ferroelectric orthorhombic HfO2, H_{i}–O_{i} complex, most stable configuration of each charge state | DFT-HSE06 (remark: not checked against measurements) | transition level above the valence band top at a hydrostatic volume change of -1.5% (+1/-1) 2.000 eV | transition level above the valence band top at a hydrostatic volume change of +1.5% (+1/-1) 1.981 eV | transition level above the valence band top at -2% biaxial strain in the (001) plane (+1/-1) 1.966 eV | transition level above the valence band top at +2% biaxial strain in the (001) plane (+1/-1) 1.954 eV | transition level above the valence band top at -1% strain under uniaxial stress along [100] (+1/-1) 1.975 eV | transition level above the valence band top at +1% strain under uniaxial stress along [100] (+1/-1) 1.996 eV
an isolated pair of neutral Sc and Ru atoms, lowest electronic state found, head-on collision, by centre-of-mass energy | scalar-relativistic PBE0 (remark: not checked against measurements) | distance of closest approach (at 1 eV) 1.530 Å | distance of closest approach (at 3 eV) 1.481 Å | distance of closest approach (at 10 eV) 1.373 Å | distance of closest approach (at 30 eV) 1.218 Å | distance of closest approach (at 100 eV) 1.002 Å | distance of closest approach (at 300 eV) 0.799 Å
Ru(cyclo[CCHCHCHCH])* → Ru* + cyclo[CCHCHCHCH]* on Al-terminated RuAl(100) | rev-vdW-DF2 (remark: this method missed its lab check; DFT didn't follow the whole path) | activation barrier from the adsorbed reactant 1.33 eV
fluorinated monoclinic HfO2(-111), with 18.3 F per nm², reaction Hf* + 4 F* + 2 Si(CH3)3(OCH3)(g) → Hf vacancy + HfF2(OCH3)2(g) + 2 SiF(CH3)3(g) at a top Hf atom (originally bonded to already come out onto the surface, 6.3 Å from its site, and has 6 F), in a rebuilt form of the surface, 1.31 nm² cell | HSE06-D3(BJ)//r2SCAN+rVV10 (remark: r2SCAN+rVV10 missed its lab check on which materials etch; the surface has many rebuilt forms, and lower ones may exist; the surface is metastable, as it has a lower form) | overall reaction energy per atom removed 2.34 eV
dissociative electron attachment to gas-phase OsO2Cl2 yielding Cl⁻ and OsO2Cl | ωB97M-V//ωB97X-D3(BJ) (remark: not checked against measurements) | thermochemical threshold energy at 0 K -1.14 eV
SiC [F-43m], interstitial He at the coherent twin boundary on (111), a rotation twin, charge 0 | DFT-r2SCAN | Bader charge of He (on the lowest site in the fault) -0.10 e | distance from He to its nearest atom (on the lowest site in the fault) 2.012 Å | Bader charge of He (far from the fault) -0.12 e | distance from He to its nearest atom (far from the fault) 1.945 Å | relaxation volume (far from the fault) 3.9 Å³
gas-phase dissociative ionization e⁻ + TaCl4(OPh) → TaCl3(OPh) + Cl⁺ + 2 e⁻ | B2GP-PLYP-D3(BJ)//ωB97X-D3(BJ) (remark: not checked against measurements) | thermochemical threshold energy at 0 K 16.92 eV
Si, Pt_{Si}–V_{Si} complex, most stable configuration of each charge state | DFT-HSE06 | lowest principal value of the elastic dipole (positive if it expands the crystal) (charge -2, Fermi level at the valence band top) -39.7 eV | middle principal value of the elastic dipole (positive if it expands the crystal) (charge -2, Fermi level at the valence band top) -18.1 eV | highest principal value of the elastic dipole (positive if it expands the crystal) (charge -2, Fermi level at the valence band top) -18.1 eV